Computed values

| Crystal | Case | Functional | Remark | Pt 4f7/2 binding energy (referenced to the Fermi level, calibrated to one measured line) [eV] | XPS chemical shift of Pt 4f7/2 from the substrate component [eV] |
|---|---|---|---|---|---|
| clean Pt(111) surface | surface Pt atom (bonded to 9 Pt, and to B of the adsorbate; 0.1 Å above the adsorbate-free surface's top heavy atom; one of 2 alike) beside the adsorbed product of the step BCl3 → BCl2* + Cl*, at a coverage of 0.94/nm² | PBEsol ΔSCF on r2SCAN+rVV10 geometries | its lab check passed, but had no case like this; the program warned about the relaxation's electronic state; the product may have lower forms | 71.18 | 0.12 |